Relaxed structures from a DFT study of the reaction In-O-H* + GaMe3 → In-O-GaMe2* + CH4 (next cycle's ligand exchange; following O-H* + InMe3 → O-InMe2* + CH4 and then O-InMe2* + H2O → O-InMe(OH)* + CH4 and then O-InMe(OH)* + H2O → O-In(OH)2* + CH4; the grafted In is bonded to one O and one OH of the surface) on α-cristobalite SiO2(101) with 4.9 single silanols per nm²

They can include metastable forms, forms that only their symmetry keeps from distorting, and reference structures, such as a clean host or a free molecule. Many lattices were held, and may come from another functional. Learned potentials proposed many of the starting structures, and made any amorphous part.

A slab (3 C, 1 Ga, 26 H, 1 In, 66 O and 32 Si atoms), relaxed in r2SCAN+rVV10 with the first 40 atoms held:
129
Lattice="12.8567 0 0 -2.0524 12.6918 0 0 0 27.5" pbc="T T F"
H 7.08 2.814 6
H 3.353 5.987 6
H -0.375 9.16 6
H 8.755 12.333 6
H 1.73 0.184 6.474
H 10.859 3.357 6.474
H 7.132 6.53 6.474
H 3.405 9.703 6.474
O 5.86 1.102 7.332
O 2.133 4.275 7.332
O 11.262 7.448 7.332
O 7.535 10.621 7.332
Si 6.589 2.542 7.355
Si 2.862 5.715 7.355
Si -0.866 8.888 7.355
Si 8.264 12.061 7.355
Si 2.254 0.294 7.843
O 9.266 0.518 7.774
Si 11.383 3.467 7.843
O 5.539 3.691 7.774
Si 7.656 6.64 7.843
O 1.812 6.864 7.774
Si 3.929 9.813 7.843
O 10.942 10.037 7.774
O 0 2.816 7.898
O 9.129 5.989 7.898
O 5.402 9.162 7.898
O 1.675 12.335 7.898
Si 5.232 0.017 8.345
O 2.383 1.84 8.29
Si 1.505 3.19 8.345
O 11.512 5.013 8.29
Si 10.634 6.363 8.345
O 7.785 8.186 8.29
Si 6.907 9.536 8.345
O 4.058 11.358 8.29
O 7.806 2.577 8.414
O 4.078 5.75 8.414
O 0.351 8.923 8.414
O 9.48 12.096 8.414
Si 9.102 1.719 8.842
Si 10.775 11.239 8.848
O 10.409 2.672 8.865
Si 5.378 4.892 8.856
O 6.682 5.846 8.867
Si 1.648 8.069 8.858
O 2.958 9.012 8.866
O -0.773 12.19 8.868
O 5.359 0.66 9.812
O 10.658 6.991 9.832
O 6.9 10.143 9.843
O 1.566 3.786 9.851
O 8.879 1.121 10.319
O 10.532 10.68 10.341
O 5.186 4.321 10.361
O 1.418 7.542 10.371
O 1.897 11.575 11.113
Si 4.704 0.31 11.233
O 0.1 2.127 11.264
Si 0.938 3.509 11.308
O 9.243 5.317 11.273
Si 10.029 6.732 11.295
Si 6.32 9.892 11.331
O 5.56 8.459 11.362
O 3.613 1.482 11.519
O -0.03 4.737 11.686
O 9.027 7.934 11.675
O 5.296 11.077 11.726
Si 9.418 1.322 11.825
Si -1.745 10.844 11.841
Si 5.699 4.479 11.891
Si 1.943 7.708 11.896
O -0.26 10.228 11.901
O 10.875 0.632 11.975
O 3.409 7.055 12.022
O 7.175 3.859 12.08
O 9.593 2.886 12.192
Si 12.386 1.057 12.33
Si 1.25 10.66 12.293
O -1.638 12.399 12.295
O 5.804 0.352 12.407
O 2.095 3.402 12.449
Si 8.72 4.237 12.367
O 5.758 6.02 12.354
O 11.218 6.713 12.392
Si 4.934 7.412 12.436
O 2.061 9.251 12.383
O 7.539 9.94 12.391
Si 3.458 2.572 12.687
O 8.392 0.603 12.825
O 4.68 3.61 12.826
Si -0.317 5.883 12.793
Si 8.844 9.085 12.808
Si 5.109 12.245 12.846
O 0.929 6.91 12.878
O 10.148 10.045 12.857
O 1.338 11.505 13.659
O 12.507 1.798 13.787
H 3.28 0.684 13.894
O 8.85 4.827 13.871
O 5.083 7.972 13.944
O 3.382 1.655 14.082
H 9.733 5.061 14.185
O -0.634 5.185 14.231
H -0.337 4.273 14.332
O 8.689 8.47 14.297
H 4.445 8.625 14.305
O 5.04 11.71 14.349
H 6.397 2.203 14.41
H 12.195 1.303 14.549
H 7.852 8.038 14.496
H 4.451 10.972 14.652
O 3.5 9.829 15.299
C 6.268 2.028 15.48
In 1.607 10.666 15.52
H 6.842 1.141 15.751
Ga 4.39 1.801 15.902
H 6.664 2.896 16.013
H 3.891 9.601 16.15
H -0.911 9.934 16.187
H 0.177 8.545 16.382
O 1.898 12.638 16.394
H 3.103 3.893 16.594
C 0.061 9.614 16.564
H 2.086 2.462 16.79
C 3.098 2.852 16.929
H 3.339 0.021 17.135
H 0.119 9.804 17.636
H 3.328 2.851 17.998

A slab (3 C, 1 Ga, 26 H, 1 In, 66 O and 32 Si atoms), relaxed in r2SCAN+rVV10 with the first 40 atoms held:
129
Lattice="12.8567 0 0 -2.0524 12.6918 0 0 0 27.5" pbc="T T F"
H 7.08 2.814 6
H 3.353 5.987 6
H -0.375 9.16 6
H 8.755 12.333 6
H 1.73 0.184 6.474
H 10.859 3.357 6.474
H 7.132 6.53 6.474
H 3.405 9.703 6.474
O 5.86 1.102 7.332
O 2.133 4.275 7.332
O 11.262 7.448 7.332
O 7.535 10.621 7.332
Si 6.589 2.542 7.355
Si 2.862 5.715 7.355
Si -0.866 8.888 7.355
Si 8.264 12.061 7.355
Si 2.254 0.294 7.843
O 9.266 0.518 7.774
Si 11.383 3.467 7.843
O 5.539 3.691 7.774
Si 7.656 6.64 7.843
O 1.812 6.864 7.774
Si 3.929 9.813 7.843
O 10.942 10.037 7.774
O 0 2.816 7.898
O 9.129 5.989 7.898
O 5.402 9.162 7.898
O 1.675 12.335 7.898
Si 5.232 0.017 8.345
O 2.383 1.84 8.29
Si 1.505 3.19 8.345
O 11.512 5.013 8.29
Si 10.634 6.363 8.345
O 7.785 8.186 8.29
Si 6.907 9.536 8.345
O 4.058 11.358 8.29
O 7.806 2.577 8.414
O 4.078 5.75 8.414
O 0.351 8.923 8.414
O 9.48 12.096 8.414
Si 9.103 1.72 8.845
Si 10.777 11.239 8.849
O 10.41 2.67 8.869
Si 5.379 4.896 8.855
O 6.685 5.846 8.866
Si 1.648 8.066 8.855
O 2.956 9.015 8.866
O -0.775 12.193 8.868
O 5.293 0.655 9.826
O 1.553 3.785 9.849
O 10.643 6.993 9.833
O 6.955 10.157 9.832
O 8.873 1.129 10.33
O 10.543 10.674 10.341
O 5.186 4.353 10.366
O 1.429 7.499 10.353
O 1.791 11.608 11.138
Si 4.61 0.33 11.247
O 5.556 8.422 11.234
O 0.082 2.141 11.28
Si 0.915 3.53 11.307
O 9.279 5.283 11.279
Si 10.023 6.723 11.298
Si 6.322 9.844 11.276
O 3.594 1.532 11.611
O 5.269 11.03 11.621
O -0.068 4.756 11.66
O 8.99 7.904 11.68
Si 9.409 1.3 11.843
Si 5.694 4.531 11.896
Si 1.945 7.694 11.877
Si 11.091 10.834 11.855
O 10.87 0.636 11.999
O 3.413 7.045 12.042
O -0.296 10.196 11.972
O 7.164 3.898 12.08
Si 12.39 1.058 12.345
O 9.531 2.848 12.268
O 2.079 9.249 12.288
Si 1.224 10.632 12.328
O -1.647 12.393 12.292
O 5.766 0.319 12.394
O 2.068 3.469 12.448
Si 8.71 4.241 12.39
O 5.78 6.072 12.368
O 11.212 6.745 12.392
Si 4.936 7.455 12.392
O 7.47 9.893 12.41
Si 5.067 12.199 12.703
O 8.384 0.491 12.808
Si 3.435 2.663 12.755
O 4.659 3.702 12.828
Si -0.33 5.896 12.782
Si 8.809 9.06 12.811
O 10.075 10.06 12.84
O 0.931 6.906 12.864
O 1.37 11.408 13.713
O 12.533 1.779 13.804
O 5.128 8.219 13.802
O 8.854 4.873 13.875
H 6.487 2.146 14.133
H 3.105 0.972 14.193
O 3.387 1.903 14.215
H 9.747 5.051 14.2
O -0.664 5.194 14.212
O 4.793 11.477 14.179
O 8.675 8.46 14.305
H 5.251 10.63 14.31
H -0.294 4.316 14.362
H 4.383 8.502 14.399
H 7.93 7.877 14.481
H 12.451 1.224 14.584
C 6.531 2.27 15.216
In 2.743 11.262 15.235
H 6.873 3.29 15.413
O 3.407 9.352 15.432
H 7.281 1.576 15.608
H 0.35 9.714 15.83
Ga 4.789 1.906 16.038
H 2.851 8.81 15.999
O 4.441 0.13 16.349
H 3.488 4.009 16.669
C 0.299 10.024 16.876
H 0.655 11.051 17.001
C 3.674 3.05 17.16
H -0.745 9.982 17.186
H 2.717 2.566 17.363
H 0.881 9.349 17.503
H 4.164 3.253 18.116

A slab (3 C, 1 Ga, 26 H, 1 In, 66 O and 32 Si atoms), relaxed in r2SCAN+rVV10 with the first 40 atoms held:
129
Lattice="12.8567 0 0 -2.0524 12.6918 0 0 0 27.5" pbc="T T F"
H 7.08 2.814 6
H 3.353 5.987 6
H -0.375 9.16 6
H 8.755 12.333 6
H 1.73 0.184 6.474
H 10.859 3.357 6.474
H 7.132 6.53 6.474
H 3.405 9.703 6.474
O 5.86 1.102 7.332
O 2.133 4.275 7.332
O 11.262 7.448 7.332
O 7.535 10.621 7.332
Si 6.589 2.542 7.355
Si 2.862 5.715 7.355
Si -0.866 8.888 7.355
Si 8.264 12.061 7.355
Si 2.254 0.294 7.843
O 9.266 0.518 7.774
Si 11.383 3.467 7.843
O 5.539 3.691 7.774
Si 7.656 6.64 7.843
O 1.812 6.864 7.774
Si 3.929 9.813 7.843
O 10.942 10.037 7.774
O 0 2.816 7.898
O 9.129 5.989 7.898
O 5.402 9.162 7.898
O 1.675 12.335 7.898
Si 5.232 0.017 8.345
O 2.383 1.84 8.29
Si 1.505 3.19 8.345
O 11.512 5.013 8.29
Si 10.634 6.363 8.345
O 7.785 8.186 8.29
Si 6.907 9.536 8.345
O 4.058 11.358 8.29
O 7.806 2.577 8.414
O 4.078 5.75 8.414
O 0.351 8.923 8.414
O 9.48 12.096 8.414
Si 9.111 1.723 8.847
O 10.409 2.68 8.865
Si 5.377 4.892 8.856
O 6.679 5.85 8.865
Si 1.647 8.064 8.851
O 2.955 9.017 8.867
Si 10.777 11.236 8.853
O -0.774 12.19 8.866
O 5.232 0.65 9.836
O 1.533 3.847 9.813
O 10.685 7.018 9.814
O 6.909 10.151 9.843
O 1.432 7.469 10.336
O 10.541 10.655 10.34
O 8.957 1.151 10.353
O 5.197 4.318 10.357
O 0.155 2.135 11.236
O 9.189 5.363 11.186
Si 9.997 6.766 11.241
Si 4.561 0.398 11.284
Si 0.891 3.579 11.264
O 5.46 8.531 11.334
Si 6.286 9.923 11.31
O 1.76 11.66 11.257
O -0.166 4.756 11.602
O 8.983 7.978 11.56
O 3.568 1.606 11.673
O 5.303 11.162 11.669
Si 9.479 1.408 11.866
Si 5.682 4.516 11.892
Si 1.918 7.666 11.866
Si 11.082 10.826 11.859
O -0.313 10.168 11.991
O 10.93 0.779 12.146
O 7.165 3.918 12.121
O 3.387 7.024 12.072
O 9.578 2.975 12.227
O 2.073 9.225 12.248
O -1.63 12.387 12.247
Si 8.706 4.329 12.343
O 5.791 6.086 12.277
O 5.755 0.42 12.398
Si 12.498 1.1 12.383
O 2.062 3.644 12.37
O 11.14 6.753 12.384
Si 4.907 7.43 12.393
O 7.456 9.934 12.425
Si 1.204 10.596 12.371
Si -0.397 5.886 12.742
Si 5.088 12.366 12.714
O 8.402 0.656 12.822
Si 3.349 2.759 12.808
O 0.875 6.883 12.827
Si 8.78 9.056 12.755
O 10.046 10.057 12.843
O 4.657 3.719 12.853
O -0.104 1.773 13.841
O 8.936 5.034 13.797
O 1.339 11.223 13.824
O 4.994 8.048 13.908
H 9.841 4.978 14.144
O 8.47 8.275 14.146
H 0.815 1.757 14.162
O 2.931 2.152 14.237
O -0.762 5.177 14.162
H 8.755 7.354 14.212
O 4.798 11.77 14.234
H 5.874 8.075 14.309
H -0.339 4.333 14.362
H 5.51 11.328 14.747
H 3.513 1.601 14.823
H 3.785 9.082 15.133
H 6.768 9.995 15.074
In 2.793 11.456 15.18
O 4.335 0.579 15.835
O 3.53 9.685 15.855
H 6.912 11.521 15.983
C 6.692 10.447 16.071
H 4.821 0.878 16.609
H 7.55 10.026 16.607
Ga 5.067 10.02 17.185
H 4.518 12.588 17.424
H 5.299 7.485 17.483
C 4.264 11.674 17.976
H 3.179 11.631 18.129
C 5.102 8.32 18.163
H 4.15 8.127 18.664
H 5.89 8.316 18.921
H 4.694 11.808 18.975

A slab (3 C, 1 Ga, 26 H, 1 In, 66 O and 32 Si atoms), relaxed in r2SCAN+rVV10 with the first 40 atoms held:
129
Lattice="12.8567 0 0 -2.0524 12.6918 0 0 0 27.5" pbc="T T F"
H 7.08 2.814 6
H 3.353 5.987 6
H -0.375 9.16 6
H 8.755 12.333 6
H 1.73 0.184 6.474
H 10.859 3.357 6.474
H 7.132 6.53 6.474
H 3.405 9.703 6.474
O 5.86 1.102 7.332
O 2.133 4.275 7.332
O 11.262 7.448 7.332
O 7.535 10.621 7.332
Si 6.589 2.542 7.355
Si 2.862 5.715 7.355
Si -0.866 8.888 7.355
Si 8.264 12.061 7.355
Si 2.254 0.294 7.843
O 9.266 0.518 7.774
Si 11.383 3.467 7.843
O 5.539 3.691 7.774
Si 7.656 6.64 7.843
O 1.812 6.864 7.774
Si 3.929 9.813 7.843
O 10.942 10.037 7.774
O 0 2.816 7.898
O 9.129 5.989 7.898
O 5.402 9.162 7.898
O 1.675 12.335 7.898
Si 5.232 0.017 8.345
O 2.383 1.84 8.29
Si 1.505 3.19 8.345
O 11.512 5.013 8.29
Si 10.634 6.363 8.345
O 7.785 8.186 8.29
Si 6.907 9.536 8.345
O 4.058 11.358 8.29
O 7.806 2.577 8.414
O 4.078 5.75 8.414
O 0.351 8.923 8.414
O 9.48 12.096 8.414
Si 9.11 1.721 8.85
O 10.408 2.68 8.865
Si 5.378 4.891 8.852
O 6.678 5.851 8.865
Si 1.65 8.066 8.851
O 2.956 9.018 8.866
Si 10.778 11.236 8.854
O -0.774 12.19 8.866
O 5.22 0.641 9.835
O 1.534 3.851 9.811
O 10.668 7.011 9.821
O 6.911 10.175 9.831
O 5.201 4.302 10.346
O 1.453 7.477 10.341
O 10.551 10.654 10.343
O 8.956 1.146 10.355
O 0.147 2.135 11.222
O 9.184 5.356 11.211
Si 4.574 0.426 11.303
Si 0.881 3.58 11.255
Si 9.99 6.76 11.256
O 5.463 8.542 11.285
Si 6.27 9.947 11.288
O 1.781 11.685 11.344
O -0.186 4.754 11.582
O 8.976 7.97 11.594
O 3.576 1.645 11.654
O 5.273 11.162 11.665
Si 9.47 1.387 11.874
Si 5.681 4.516 11.879
Si 1.928 7.682 11.874
Si 11.097 10.831 11.861
O -0.299 10.179 12.008
O 10.932 0.775 12.148
O 7.156 3.907 12.134
O 3.401 7.047 12.106
O 9.566 2.956 12.235
O 5.813 6.095 12.219
O -1.627 12.393 12.248
O 2.071 9.231 12.279
O 5.797 0.5 12.377
Si 12.498 1.103 12.375
O 2.038 3.653 12.374
Si 8.698 4.312 12.357
O 11.14 6.75 12.396
Si 4.938 7.44 12.352
O 7.443 9.96 12.404
Si 1.212 10.611 12.444
Si -0.392 5.879 12.729
Si 8.764 9.087 12.748
Si 5.066 12.355 12.734
O 8.413 0.618 12.834
Si 3.339 2.78 12.804
O 4.636 3.765 12.848
O 0.882 6.871 12.812
O 10.046 10.064 12.839
O -0.093 1.788 13.83
O 8.928 4.998 13.821
O 5.118 8.058 13.865
O 1.306 11.179 13.912
H 0.828 1.764 14.145
O 2.971 2.157 14.235
H 9.838 4.952 14.152
O -0.722 5.156 14.156
H 6.036 8.106 14.176
O 8.395 8.358 14.162
O 4.736 11.756 14.233
H -0.344 4.278 14.296
H 8.767 7.481 14.313
H 5.353 11.135 14.635
H 3.7 1.662 14.753
H 4.001 9.206 14.888
H 5.654 1.162 15.05
H 0.75 8.462 15.29
H 1.521 6.883 15.442
O 4.831 0.904 15.476
In 2.494 11.554 15.516
O 3.711 9.681 15.689
C 1.198 7.765 16.001
H 0.442 7.448 16.723
Ga 2.716 8.593 16.877
C 1.623 11.142 17.473
H 1.052 10.209 17.568
H 0.895 11.943 17.631
H 2.361 11.203 18.275
H 4.269 7.532 18.549
C 3.633 8.421 18.576
H 4.268 9.289 18.762
H 2.928 8.305 19.401

A slab (3 C, 1 Ga, 26 H, 1 In, 66 O and 32 Si atoms), relaxed in r2SCAN+rVV10 with the first 40 atoms held:
129
Lattice="12.8567 0 0 -2.0524 12.6918 0 0 0 27.5" pbc="T T F"
H 7.08 2.814 6
H 3.353 5.987 6
H -0.375 9.16 6
H 8.755 12.333 6
H 1.73 0.184 6.474
H 10.859 3.357 6.474
H 7.132 6.53 6.474
H 3.405 9.703 6.474
O 5.86 1.102 7.332
O 2.133 4.275 7.332
O 11.262 7.448 7.332
O 7.535 10.621 7.332
Si 6.589 2.542 7.355
Si 2.862 5.715 7.355
Si -0.866 8.888 7.355
Si 8.264 12.061 7.355
Si 2.254 0.294 7.843
O 9.266 0.518 7.774
Si 11.383 3.467 7.843
O 5.539 3.691 7.774
Si 7.656 6.64 7.843
O 1.812 6.864 7.774
Si 3.929 9.813 7.843
O 10.942 10.037 7.774
O 0 2.816 7.898
O 9.129 5.989 7.898
O 5.402 9.162 7.898
O 1.675 12.335 7.898
Si 5.232 0.017 8.345
O 2.383 1.84 8.29
Si 1.505 3.19 8.345
O 11.512 5.013 8.29
Si 10.634 6.363 8.345
O 7.785 8.186 8.29
Si 6.907 9.536 8.345
O 4.058 11.358 8.29
O 7.806 2.577 8.414
O 4.078 5.75 8.414
O 0.351 8.923 8.414
O 9.48 12.096 8.414
Si 9.111 1.723 8.848
O 10.409 2.68 8.866
Si 5.377 4.892 8.856
O 6.679 5.85 8.865
Si 1.647 8.064 8.851
O 2.955 9.017 8.867
Si 10.778 11.236 8.854
O -0.774 12.19 8.866
O 5.231 0.649 9.837
O 1.53 3.849 9.812
O 10.686 7.018 9.813
O 6.91 10.149 9.843
O 1.432 7.467 10.336
O 10.547 10.656 10.341
O 8.958 1.153 10.354
O 5.197 4.318 10.357
O 0.153 2.138 11.238
O 9.186 5.365 11.185
Si 9.994 6.769 11.239
Si 4.559 0.399 11.286
Si 0.888 3.583 11.263
O 5.457 8.532 11.334
Si 6.286 9.922 11.31
O 1.759 11.661 11.264
O -0.171 4.758 11.602
O 8.982 7.983 11.554
O 3.567 1.607 11.675
O 5.306 11.163 11.668
Si 9.478 1.411 11.868
Si 5.681 4.517 11.893
Si 1.917 7.665 11.866
Si 11.084 10.829 11.862
O -0.312 10.172 12.005
O 7.164 3.919 12.122
O 3.386 7.022 12.073
O 10.929 0.782 12.151
O 9.577 2.978 12.227
O 2.073 9.223 12.247
O -1.631 12.391 12.247
Si 8.704 4.332 12.343
O 5.791 6.087 12.277
O 5.755 0.421 12.399
Si 12.498 1.103 12.385
O 2.061 3.65 12.366
O 11.136 6.757 12.384
Si 4.906 7.431 12.393
O 7.453 9.931 12.428
Si 1.208 10.595 12.38
Si -0.401 5.889 12.741
Si 5.089 12.367 12.713
O 8.401 0.66 12.824
Si 3.345 2.762 12.807
O 0.873 6.883 12.826
Si 8.781 9.056 12.753
O 10.044 10.061 12.841
O 4.656 3.721 12.853
O -0.101 1.773 13.844
O 8.936 5.039 13.796
O 1.355 11.215 13.835
O 4.996 8.047 13.909
H 9.841 4.983 14.141
O 8.482 8.272 14.144
H 0.82 1.767 14.158
O 2.921 2.159 14.235
O -0.768 5.182 14.162
H 8.759 7.348 14.201
O 4.805 11.768 14.234
H 5.878 8.069 14.305
H -0.342 4.341 14.367
H 5.514 11.304 14.727
H 3.501 1.602 14.82
H 6.722 10.016 15.038
H 3.789 9.09 15.17
In 2.805 11.47 15.194
O 4.322 0.598 15.82
O 3.547 9.706 15.885
H 7.004 11.467 16.028
C 6.718 10.407 16.064
H 7.561 9.889 16.532
H 4.8 0.913 16.593
Ga 5.091 10.077 17.201
H 4.563 12.669 17.256
H 5.186 7.567 17.693
C 4.332 11.8 17.886
H 3.259 11.788 18.117
C 5.063 8.461 18.311
H 4.831 11.997 18.842
H 4.119 8.366 18.852
H 5.875 8.466 19.044

A slab (17 H, 1 In, 66 O and 32 Si atoms), relaxed in r2SCAN+rVV10 with the first 40 atoms held:
116
Lattice="12.8567 0 0 -2.0524 12.6918 0 0 0 27.5" pbc="T T F"
H 7.08 2.814 6
H 3.353 5.987 6
H -0.375 9.16 6
H 8.755 12.333 6
H 1.73 0.184 6.474
H 10.859 3.357 6.474
H 7.132 6.53 6.474
H 3.405 9.703 6.474
O 5.86 1.102 7.332
O 2.133 4.275 7.332
O 11.262 7.448 7.332
O 7.535 10.621 7.332
Si 6.589 2.542 7.355
Si 2.862 5.715 7.355
Si -0.866 8.888 7.355
Si 8.264 12.061 7.355
Si 2.254 0.294 7.843
O 9.266 0.518 7.774
Si 11.383 3.467 7.843
O 5.539 3.691 7.774
Si 7.656 6.64 7.843
O 1.812 6.864 7.774
Si 3.929 9.813 7.843
O 10.942 10.037 7.774
O 0 2.816 7.898
O 9.129 5.989 7.898
O 5.402 9.162 7.898
O 1.675 12.335 7.898
Si 5.232 0.017 8.345
O 2.383 1.84 8.29
Si 1.505 3.19 8.345
O 11.512 5.013 8.29
Si 10.634 6.363 8.345
O 7.785 8.186 8.29
Si 6.907 9.536 8.345
O 4.058 11.358 8.29
O 7.806 2.577 8.414
O 4.078 5.75 8.414
O 0.351 8.923 8.414
O 9.48 12.096 8.414
Si 9.103 1.72 8.845
Si 10.777 11.24 8.849
O 10.411 2.669 8.871
Si 5.378 4.895 8.86
O 6.685 5.845 8.866
Si 1.648 8.066 8.855
O 2.956 9.016 8.867
O -0.774 12.193 8.868
O 5.294 0.645 9.83
O 1.549 3.794 9.844
O 10.642 6.995 9.832
O 6.974 10.153 9.831
O 8.869 1.133 10.332
O 10.544 10.682 10.344
O 5.182 4.361 10.375
O 1.419 7.508 10.354
O 5.557 8.419 11.218
O 1.768 11.628 11.163
Si 4.599 0.348 11.252
O 0.077 2.155 11.28
Si 0.914 3.545 11.303
O 9.263 5.291 11.275
Si 10.014 6.729 11.293
Si 6.324 9.841 11.266
O 3.598 1.56 11.598
O -0.078 4.769 11.644
O 5.272 11.038 11.576
O 8.983 7.916 11.669
Si 9.396 1.309 11.849
Si 5.67 4.531 11.915
Si 1.931 7.702 11.88
Si 11.074 10.852 11.863
O 10.86 0.652 12.01
O 3.401 7.059 12.04
O -0.314 10.21 12
O 7.148 3.911 12.102
Si 12.381 1.079 12.349
O 9.509 2.857 12.275
O 2.065 9.259 12.293
Si 1.207 10.639 12.34
O -1.659 12.41 12.3
O 5.757 0.31 12.403
O 2.066 3.498 12.437
Si 8.695 4.255 12.392
O 5.753 6.076 12.387
O 11.198 6.75 12.391
Si 4.925 7.467 12.381
O 7.452 9.886 12.42
Si 5.062 12.189 12.674
O 8.368 0.492 12.81
Si 3.413 2.66 12.78
O 4.648 3.695 12.849
Si -0.341 5.9 12.775
Si 8.801 9.06 12.81
O 10.05 10.082 12.84
O 0.916 6.914 12.864
O 1.363 11.4 13.742
O 12.522 1.809 13.803
O 5.1 8.288 13.766
O 8.853 4.894 13.873
H 3 0.959 14.111
O 4.796 11.397 14.124
O 3.301 1.876 14.201
H 9.749 5.058 14.194
O -0.677 5.188 14.2
H 5.234 10.527 14.187
H -0.313 4.306 14.338
O 8.694 8.444 14.298
H 4.363 8.447 14.414
H 8.031 7.765 14.457
H 12.434 1.263 14.588
In 2.794 11.186 15.171
O 3.351 9.261 15.452
H 4.412 0.741 16.121
H 2.915 8.795 16.17
O 2.708 12.626 16.522

A slab (2 C, 1 Ga, 22 H, 1 In, 66 O and 32 Si atoms), relaxed in r2SCAN+rVV10 with the first 40 atoms held:
124
Lattice="12.8567 0 0 -2.0524 12.6918 0 0 0 27.5" pbc="T T F"
H 7.08 2.814 6
H 3.353 5.987 6
H -0.375 9.16 6
H 8.755 12.333 6
H 1.73 0.184 6.474
H 10.859 3.357 6.474
H 7.132 6.53 6.474
H 3.405 9.703 6.474
O 5.86 1.102 7.332
O 2.133 4.275 7.332
O 11.262 7.448 7.332
O 7.535 10.621 7.332
Si 6.589 2.542 7.355
Si 2.862 5.715 7.355
Si -0.866 8.888 7.355
Si 8.264 12.061 7.355
Si 2.254 0.294 7.843
O 9.266 0.518 7.774
Si 11.383 3.467 7.843
O 5.539 3.691 7.774
Si 7.656 6.64 7.843
O 1.812 6.864 7.774
Si 3.929 9.813 7.843
O 10.942 10.037 7.774
O 0 2.816 7.898
O 9.129 5.989 7.898
O 5.402 9.162 7.898
O 1.675 12.335 7.898
Si 5.232 0.017 8.345
O 2.383 1.84 8.29
Si 1.505 3.19 8.345
O 11.512 5.013 8.29
Si 10.634 6.363 8.345
O 7.785 8.186 8.29
Si 6.907 9.536 8.345
O 4.058 11.358 8.29
O 7.806 2.577 8.414
O 4.078 5.75 8.414
O 0.351 8.923 8.414
O 9.48 12.096 8.414
Si 9.111 1.723 8.847
O 10.409 2.68 8.865
Si 5.377 4.891 8.854
O 6.678 5.851 8.865
Si 1.652 8.065 8.851
O 2.955 9.021 8.866
Si 10.777 11.236 8.855
O -0.774 12.189 8.867
O 5.218 0.645 9.835
O 1.537 3.85 9.813
O 10.665 7.018 9.817
O 6.906 10.166 9.834
O 1.477 7.464 10.339
O 10.541 10.659 10.344
O 8.957 1.149 10.351
O 5.194 4.309 10.352
O 0.163 2.135 11.231
O 9.159 5.373 11.197
Si 9.975 6.771 11.247
Si 4.567 0.429 11.299
Si 0.888 3.584 11.262
O 5.446 8.558 11.32
Si 6.265 9.956 11.292
O 1.761 11.694 11.335
O -0.181 4.755 11.589
O 8.965 7.986 11.581
O 5.279 11.188 11.647
O 3.573 1.644 11.663
Si 9.477 1.41 11.865
Si 5.674 4.518 11.886
Si 1.922 7.682 11.88
Si 11.078 10.833 11.866
O -0.318 10.178 12.005
O 10.933 0.79 12.141
O 7.151 3.912 12.131
O 9.572 2.98 12.216
O 5.798 6.098 12.233
O 3.394 7.061 12.164
O 2.064 9.241 12.248
Si 8.691 4.327 12.349
O -1.636 12.393 12.257
O 5.784 0.493 12.379
Si 12.498 1.109 12.382
O 2.048 3.659 12.381
O 11.12 6.749 12.388
Si 4.934 7.447 12.385
O 7.437 9.976 12.405
Si 1.193 10.607 12.419
Si -0.409 5.885 12.73
Si 8.75 9.09 12.746
Si 5.081 12.382 12.713
O 8.413 0.653 12.823
Si 3.342 2.776 12.815
O 0.853 6.89 12.798
O 10.034 10.063 12.846
O 4.637 3.76 12.86
O -0.105 1.79 13.838
O 8.921 5.016 13.81
O 5.177 8.061 13.903
O 1.3 11.17 13.899
H 9.828 4.969 14.149
O 8.353 8.348 14.145
H 0.814 1.772 14.16
O 2.939 2.151 14.237
O -0.754 5.173 14.155
H 6.116 8.117 14.157
O 4.764 11.784 14.212
H -0.342 4.32 14.336
H 8.728 7.475 14.313
H 5.242 11.065 14.659
H 3.517 1.563 14.806
H 2.613 6.385 14.974
H 1.71 7.902 15.107
In 2.768 11.378 15.261
C 2.447 7.264 15.601
O 4.323 0.569 15.808
Ga 4.103 8.222 15.975
O 3.962 10.046 16.08
H 4.911 0.985 16.444
H 6.069 6.669 16.53
H 2.01 6.921 16.544
H 6.555 8.373 16.684
C 5.749 7.658 16.869
H 5.595 7.608 17.95
